DFT results

We ran r²SCAN+U on Cd2 F6 Ni1 (space group P42/mnm, #136) and found that its m_h (∥ ab) is 3.9 m₀ and its c-axis hole mass m_h,c is 4.7 m₀.

We ran r²SCAN on Al1 Cs3 O7 Ti2 (space group C2/c, #15) and found that its effective hole mass along a direction tilted 19° from the normal to the b–c plane is 4.4 m₀, its hole eff. mass (19° from c) is 42 m₀ and its effective mass of holes in the b direction is 48 m₀.